First-principles data

compound; space group; system; functional; formation energy [eV]
triclinic PPd8Si2; No. 2; neutral C interstitial defect, 33-atom cell, μ_i = μ_i(pure element); r2SCAN meta-GGA; 2.70
tetragonal Ag4Ba2Bi3Sb; No. 115; neutral vacancy on the Ag sublattice (site 3 of 3), 30-atom cell, μ_i = μ_i(pure element); DFT (PBEsol); 0.15